Compound  Symmetry  Case  Functional  Remark  Result
monoclinic Na2Ni2(SO4)3  C2/c, #15  -  r2SCAN+U  -  mass per unit volume 3.20 g/cm3; decomposition energy (negative if stable) 20 meV per atom
orthorhombic LuCoIn2  Cmcm, #63  -  DFT-r2SCAN  -  rigidity modulus 35 GPa; E 93 GPa
La2YGaO6  P21/c  -  DFT-r2SCAN  -  E_f -3.33 eV atom⁻¹
orthorhombic Y2Cu3As4  Cmcm, #63  -  r2SCAN+rVV10  -  total magnetic moment per atom 0.00 μB/atom
Cu2Hg2SiSe5  C2  -  r2SCAN+rVV10  -  atomic volume 23.4 Å³ per atom
monoclinic NaCaGd2Y3O5Br2Cl4  Cm, #8  -  DFT-HSE06  -  calculated electronic band gap 1.63 eV
rhombohedral Ca2Mg3CdNiS7  R-3m, #166  -  DFT-r2SCAN  -  rigidity modulus 46 GPa; E 116 GPa
rhombohedral Tc2O3  R-3c, #167  no spin  DFT-r2SCAN  -  E_f -1.34 eV atom⁻¹
monoclinic CaZrSe3  P2/m, #10  -  r2SCAN+rVV10  -  mass per unit volume 4.49 g/cm3; decomposition energy (negative if stable) 30 meV per atom; cohesive energy per atom 5.11 eV atom⁻¹
trigonal In5Si2  P-3m1, #164  -  DFT-r2SCAN  -  calculated electronic band gap 0.00 eV
orthorhombic InTa3N6  Ibca, #73  -  DFT-r2SCAN  -  atomic volume 12.1 Å³ per atom
trigonal Zr2Mn5Sn3  P3m1, #156  -  DFT-r2SCAN  -  mass per unit volume 7.30 g/cm3; decomposition energy (negative if stable) 119 meV per atom; cohesive energy per atom 3.89 eV atom⁻¹; DOS(EF) 0.59 per eV per atom
triclinic Y2Cr3S12  P-1, #2  -  DFT-HSE06  -  calculated direct band gap 0.91 eV
Rb2PdCr2Te4  Pm  -  a test of r2SCAN+rVV10's magnetic order (no splitting calculated)  not an altermagnet  HSE06-calculated average altermagnetic (AM) splitting of opposite-spin bands 0.000 eV
monoclinic HfTi2N4  C2/m, #12  -  DFT-r2SCAN  -  calculated direct band gap 1.86 eV
orthorhombic SrCaAgF5  Pna2_1, #33  -  DFT-r2SCAN  -  atomic volume 14.1 Å³ per atom